1. gaseous Ir(iPr-amd), name: (N,N'-diisopropylacetamidinato)iridium: B2GP-PLYP-D3(BJ)//ωB97X-D3(BJ) (remark: not checked against measurements) vertical ionization energy 6.00 eV, adiabatic ionization energy 5.86 eV
2. gaseous InH2(OH), name: dihydrido(hydroxo)indium: B2GP-PLYP-D3(BJ)//ωB97X-D3(BJ) (remark: not checked against measurements) vertical ionization energy 10.85 eV, adiabatic ionization energy 9.77 eV, adiabatic electron affinity 0.53 eV, anion vertical detachment energy 1.34 eV